Relaxed structures from a DFT study of an O vacancy near the interface of amorphous Al2O3 on monolayer WSe2

They can include metastable forms and reference structures, such as a clean host or a free molecule. Learned potentials proposed many of the starting structures, and made any amorphous part.

A reaction's end (Al64H10O99Se32W16), relaxed in HSE06+D3(BJ):
221
Lattice="13.1978 0 0 0 11.4296 0 0 0 19.3007" pbc="T T T"
Se 3.986 0.956 1.613
Se 7.301 0.964 1.619
Se 2.333 3.803 1.619
Se 5.643 3.803 1.618
Se 8.935 3.825 1.647
Se 3.99 6.649 1.587
Se 0.678 6.667 1.621
Se 7.3 6.663 1.605
Se 2.333 9.527 1.603
Se 5.644 9.531 1.59
Se 8.949 9.539 1.62
Se 12.234 9.539 1.625
Se 0.706 0.942 1.652
Se 10.593 0.963 1.651
Se 12.229 3.839 1.677
Se 10.588 6.696 1.653
W 3.994 8.557 3.233
W 5.641 0.005 3.257
W 8.933 0.006 3.287
W 12.25 0.001 3.293
W 0.701 2.861 3.297
W 3.987 2.859 3.273
W 7.288 2.862 3.285
W 10.58 2.871 3.302
W 2.344 5.711 3.26
W 5.641 5.716 3.258
W 8.936 5.729 3.288
W 12.236 5.737 3.302
W 0.69 8.573 3.266
W 7.287 8.574 3.251
W 10.59 8.593 3.292
W 2.356 11.423 3.278
Se 0.709 0.95 4.933
Se 4.002 0.952 4.925
Se 7.274 0.954 4.929
Se 10.589 0.957 4.937
Se 2.35 3.82 4.939
Se 5.633 3.819 4.926
Se 8.923 3.823 4.946
Se 0.705 6.667 4.92
Se 3.993 6.664 4.899
Se 7.275 6.683 4.919
Se 10.582 6.692 4.947
Se 2.365 9.497 4.899
Se 5.623 9.519 4.888
Se 8.917 9.522 4.922
Se 12.252 9.53 4.936
Se 12.243 3.823 4.951
H 1.623 11.182 7.133
H 1.276 8.264 7.237
H 9.094 1.895 7.385
H 9.509 6.192 7.371
O 12.227 0.609 7.804
O 1.418 10.557 7.835
O 9.411 5.414 7.917
H 7.301 8.294 7.867
O 6.907 9.187 7.853
O 9.614 10.747 7.911
Al 10.49 1.108 7.97
O 1.379 2.241 7.957
O 1.21 7.674 7.995
O 4.147 7.457 8.096
O 6.815 6.103 8.182
O 6.76 0.446 8.313
O 11.47 3.022 8.264
O 7.081 3.341 8.324
O 12.026 5.894 8.322
O 12.031 9.006 8.275
O 4.32 1.903 8.387
Al 12.958 2.133 8.505
O 4.348 4.682 8.536
Al 5.198 8.87 8.521
Al 7.912 10.618 8.451
O 4.246 10.327 8.574
Al 5.387 3.282 8.731
Al 12.713 7.39 8.695
Al 12.921 10.577 8.67
Al 10.849 4.675 8.81
Al 7.906 4.921 8.823
Al 5.295 6.263 8.916
Al 5.134 0.41 8.959
Al 8.359 2.259 9.028
Al 2.634 7.343 8.999
Al 2.634 2.009 9.073
Al 10.544 9.696 9.057
H 9.781 1.283 9.436
Al 2.424 10.298 9.367
O 9.3 3.721 9.524
O 2.192 5.865 9.797
O 5.817 7.965 9.849
O 9.854 8.349 9.897
O 11.54 10.889 9.896
O 2.701 0.484 10.019
O 0.755 10.014 10.026
Al 3.489 4.649 10.159
O 2.906 8.671 10.169
O 8.297 10.418 10.169
O 13.123 1.754 10.266
O 2.462 3.188 10.418
O 5.336 3.297 10.526
O 13.115 7.373 10.466
O 7.754 1.702 10.581
O 10.636 5.486 10.649
O 4.833 5.833 10.649
O 5.124 0.584 10.702
O 7.569 4.995 10.661
Al 0.909 5.964 11.1
Al 11.953 0.675 11.204
Al 9.212 4.438 11.243
Al 8.592 8.928 11.168
O 0.02 4.413 11.263
Al 10.778 7.252 11.287
Al 8.565 0.282 11.443
Al 13.136 9.261 11.411
Al 6.175 1.797 11.492
Al 0.888 2.766 11.522
Al 5.745 7.655 11.531
Al 5.98 4.693 11.572
Al 3.536 0.588 11.652
O 10.239 0.866 11.752
O 9.109 7.389 11.929
O 11.477 8.823 11.887
Al 2.985 8.659 11.967
O 6.929 8.87 12.03
O 10.406 3.437 12.155
Al 11.694 4.674 12.191
O 12.704 10.834 12.294
O 2.002 6.126 12.415
O 3.604 10.333 12.379
O 7.078 0.435 12.53
O 1.876 0.989 12.537
O 1.307 8.809 12.522
O 9.066 10.041 12.541
O 6.605 3.244 12.631
O 6.422 6.326 12.612
O 4.356 7.762 12.618
O 12.553 1.828 12.686
O 11.659 6.413 12.687
O 4.303 1.851 12.782
O 4.521 4.719 13.014
O 1.783 3.423 13.058
O 8.722 5.075 13.107
Al 8.095 6.715 13.115
Al 10.8 9.951 13.167
Al 10.588 1.895 13.258
Al 0.34 0.491 13.501
Al 7.402 9.607 13.61
Al 2.613 5.073 13.68
O 8.73 2.178 13.809
O 12.195 4.232 13.841
Al 4.988 6.414 13.78
Al 2.747 1.932 13.874
Al 5.198 3.163 13.894
Al 7.931 3.731 13.858
O 10.824 0.03 14.109
Al 7.504 0.973 14.127
Al 3.951 10.351 14.111
Al 11.793 7.045 14.307
O 7.914 7.979 14.337
Al 1.18 8.948 14.264
Al 0.472 3.51 14.366
O 10.943 8.642 14.453
O 5.584 9.933 14.587
O 0.519 10.523 14.72
O 3.336 0.428 14.843
O 6.553 4.265 14.839
O 3.553 6.157 14.798
O 2.882 9.076 14.814
O 7.925 10.848 14.789
O 0.954 1.833 14.86
O 6.135 1.768 14.912
O 3.668 3.163 14.931
O 0.209 7.633 14.933
O 10.983 2.285 15.016
O 1.399 4.878 15.009
Al 11.217 4.032 15.346
O 5.844 6.909 15.41
O 11.115 5.917 15.504
Al 10.653 0.616 15.773
O 9.433 4.156 15.949
Al 7.571 7.598 16.074
O 12.822 3.58 16.247
Al 10.57 8.907 16.187
Al 4.401 6.399 16.304
O 8.973 1.166 16.433
Al 5.779 10.127 16.361
Al 6.629 4.665 16.534
Al 0.222 10.548 16.537
Al 8.242 10.887 16.54
Al 3.227 0.498 16.612
O 12.268 0.49 16.564
O 9.405 7.67 16.565
Al 3.045 8.937 16.626
O 9.927 10.442 16.584
Al 6.092 1.736 16.682
Al 0.296 1.828 16.66
Al 3.635 3.455 16.685
Al 0.908 4.795 16.689
Al 9.658 5.9 16.689
Al 0.209 7.786 16.756
O 7.178 9.184 16.791
O 7.763 5.946 16.862
O 12.175 9.043 16.916
O 4.083 10.363 16.926
Al 8.978 2.793 17.015
O 4.855 4.769 16.961
O 1.367 9.147 16.994
O 6.6 0.122 17.069
O 1.531 0.484 17.075
O 4.342 1.846 17.138
O 7.16 3.075 17.238
O 2.054 3.623 17.332
O 3.762 7.58 17.316
O 0.414 6.25 17.448
O 10.225 2.837 18.24
O 10.47 5.455 18.186
H 11.372 5.779 18.251
O 12.797 2.159 18.405
H 11.804 2.344 18.358
H 10.403 3.794 18.409
H 13.184 2.87 18.926

A reaction's end (Al64H8O99Se32W16), relaxed in HSE06+D3(BJ):
219
Lattice="13.1978 0 0 0 11.4296 0 0 0 19.3007" pbc="T T T"
Se 3.839 0.981 1.607
Se 7.152 0.99 1.605
Se 10.45 0.988 1.636
Se 2.186 3.828 1.613
Se 5.494 3.829 1.609
Se 8.794 3.848 1.635
Se 0.529 6.695 1.623
Se 3.843 6.676 1.581
Se 7.154 6.685 1.596
Se 10.443 6.716 1.646
Se 2.188 9.556 1.595
Se 5.495 9.558 1.582
Se 8.803 9.561 1.605
Se 12.088 9.566 1.618
Se 0.558 0.963 1.654
Se 12.085 3.862 1.668
W 3.846 8.587 3.226
W 7.139 8.598 3.238
W 2.212 0.018 3.274
W 5.496 0.031 3.25
W 8.789 0.032 3.268
W 12.095 0.027 3.289
W 0.552 2.888 3.291
W 3.84 2.884 3.267
W 7.143 2.887 3.271
W 10.436 2.891 3.292
W 2.201 5.736 3.253
W 5.495 5.742 3.25
W 8.79 5.752 3.281
W 12.085 5.758 3.301
W 0.546 8.609 3.261
W 10.444 8.616 3.281
Se 0.56 0.975 4.923
Se 3.857 0.978 4.92
Se 7.135 0.982 4.917
Se 10.431 0.98 4.934
Se 2.204 3.845 4.932
Se 5.491 3.842 4.916
Se 8.779 3.842 4.936
Se 12.092 3.842 4.948
Se 0.564 6.702 4.91
Se 3.848 6.693 4.892
Se 7.129 6.709 4.908
Se 10.431 6.718 4.94
Se 2.22 9.529 4.899
Se 5.481 9.545 4.883
Se 8.767 9.549 4.902
Se 12.102 9.556 4.931
H 1.373 7.584 7.027
H 1.62 0.027 7.3
H 9.539 6.221 7.413
O 12.227 0.682 7.761
O 6.921 9.036 7.824
O 1.43 10.668 7.826
O 1.445 2.121 7.927
O 9.47 5.427 7.94
H 7.289 8.131 7.865
O 9.6 10.466 7.872
O 1.315 7.699 7.986
O 4.192 7.385 8.111
O 6.669 0.229 8.239
Al 10.469 0.66 8.223
O 6.882 6.06 8.2
O 7.203 3.265 8.305
O 11.987 6.147 8.312
O 12.101 9.066 8.317
O 4.373 1.851 8.383
O 11.824 3.393 8.381
Al 7.887 10.492 8.433
Al 13.004 2.196 8.477
O 4.444 4.607 8.511
Al 5.22 8.819 8.508
O 4.208 10.24 8.576
Al 12.948 10.659 8.613
Al 5.491 3.201 8.699
Al 12.848 7.499 8.724
Al 10.971 4.824 8.837
Al 7.985 4.875 8.825
Al 5.352 6.203 8.913
Al 5.107 0.318 8.959
Al 8.543 2.238 9.032
Al 2.693 7.304 9.031
Al 2.689 1.955 9.063
Al 10.564 9.544 9.065
Al 2.41 10.272 9.345
O 9.403 3.719 9.544
O 11.35 11.051 9.725
O 2.283 5.801 9.801
O 5.831 7.944 9.868
O 9.842 8.248 9.911
O 2.76 0.438 10.022
O 0.706 10.07 10.014
Al 3.574 4.573 10.123
O 13.179 1.712 10.242
O 2.873 8.649 10.189
O 8.32 10.366 10.153
O 2.516 3.14 10.397
O 7.845 1.639 10.535
O 5.423 3.243 10.499
O 0.127 7.417 10.467
O 4.891 5.768 10.636
O 5.173 0.546 10.702
O 7.632 4.959 10.665
O 10.697 5.503 10.667
Al 1.012 5.948 11.102
Al 11.982 0.704 11.182
Al 9.28 4.423 11.242
Al 8.61 8.903 11.183
O 0.095 4.416 11.263
Al 10.771 7.234 11.301
Al 8.612 0.225 11.434
Al 6.261 1.76 11.438
Al 0.013 9.201 11.396
Al 0.938 2.747 11.498
Al 5.791 7.645 11.545
Al 6.041 4.656 11.557
Al 3.587 0.553 11.653
O 10.269 0.895 11.701
O 11.511 8.822 11.769
O 9.14 7.388 11.984
Al 3.025 8.626 11.982
O 6.962 8.868 12.048
O 10.473 3.446 12.164
Al 11.766 4.682 12.181
O 12.673 10.808 12.262
O 2.067 6.15 12.438
O 3.658 10.302 12.387
O 7.127 0.419 12.511
O 1.901 0.952 12.531
O 1.352 8.831 12.542
O 9.134 10.047 12.507
O 6.651 3.205 12.616
O 6.469 6.305 12.608
O 4.403 7.733 12.624
O 12.59 1.816 12.659
O 11.734 6.433 12.668
O 4.318 1.826 12.783
O 1.829 3.407 13.041
O 4.568 4.69 13.006
O 8.77 5.057 13.117
Al 8.129 6.688 13.15
Al 10.887 9.972 13.105
Al 10.625 1.896 13.243
Al 0.361 0.475 13.48
Al 7.414 9.592 13.634
Al 2.671 5.055 13.675
O 8.775 2.167 13.799
Al 7.965 3.711 13.845
O 12.256 4.242 13.831
Al 5.041 6.378 13.781
Al 2.774 1.907 13.867
Al 5.229 3.126 13.873
O 10.866 0.047 14.072
Al 7.545 0.965 14.106
Al 3.998 10.338 14.117
Al 11.861 7.04 14.295
O 7.945 7.974 14.347
Al 1.23 8.948 14.281
Al 0.524 3.505 14.356
O 11.025 8.654 14.397
O 5.633 9.92 14.597
O 0.545 10.519 14.705
O 3.373 0.41 14.847
O 0.989 1.824 14.844
O 6.595 4.254 14.824
O 3.61 6.132 14.801
O 2.932 9.065 14.824
O 7.971 10.846 14.776
O 6.178 1.754 14.899
O 3.705 3.144 14.923
O 0.269 7.622 14.935
O 11.033 2.29 14.994
O 1.454 4.867 15.001
Al 11.268 4.033 15.331
O 5.898 6.884 15.417
O 11.167 5.921 15.485
Al 10.7 0.62 15.747
O 9.496 4.156 15.952
Al 7.622 7.593 16.085
Al 10.624 8.907 16.136
O 12.868 3.581 16.231
Al 4.448 6.387 16.307
O 9.032 1.168 16.433
Al 5.826 10.123 16.375
Al 6.676 4.667 16.518
O 9.464 7.67 16.532
O 9.979 10.439 16.537
Al 0.26 10.55 16.528
Al 8.296 10.892 16.528
Al 3.27 0.492 16.614
O 12.308 0.493 16.55
Al 3.092 8.932 16.635
Al 6.139 1.735 16.672
Al 0.339 1.831 16.652
Al 3.681 3.445 16.675
Al 0.958 4.789 16.68
Al 9.719 5.9 16.68
Al 0.254 7.782 16.756
O 7.23 9.182 16.794
O 7.822 5.94 16.859
O 12.219 9.041 16.891
O 4.13 10.358 16.934
Al 9.028 2.797 17.017
O 4.903 4.756 16.957
O 1.41 9.148 16.986
O 6.654 0.122 17.061
O 1.57 0.481 17.067
O 4.391 1.838 17.131
O 7.208 3.074 17.22
O 2.096 3.608 17.32
O 3.81 7.572 17.315
O 0.467 6.244 17.441
O 10.536 5.471 18.177
H 11.44 5.786 18.243
O 10.263 2.853 18.252
O 12.832 2.181 18.39
H 11.839 2.372 18.351
H 10.442 3.81 18.416
H 0.036 2.875 18.921
